At the DFT (r2SCAN) level, the (100) surface of Hf3Pt3GaSn2 (space group Imm2) shows a work function of 4.22 eV.

According to DFT (r2SCAN), Pd6PtAu2Cd9(010) (space group Cmmm, No. 65) has a work function of 4.32 eV.

According to DFT (r2SCAN), Ru2TaSn(102) (space group I4/mmm, No. 139) has a work function of 4.16 eV.

According to DFT (r2SCAN), Heusler Pd2MnAl(221) (space group Fm-3m, No. 225) has a work function of 4.19 eV.